1. reactant complex of the gas-phase ligand exchange Ti(CH3)Cl3 + Al(N(CH3)2)3 → Ti(N(CH3)2)Cl3 + Al(N(CH3)2)2(CH3), singlet: ωB97X-D3(BJ) r_Ti–C (bond cleaved in the reaction) 2.02 Å, Ti-C MBO (bond broken on reaction) 1.25, r_Al–N (bond cleaved in the reaction) 1.96 Å, Al-N MBO (bond broken on reaction) 0.57, Ti–N distance (bond formed in the reaction) 2.05 Å, MBO of the Ti–N bond that forms in the reaction 0.70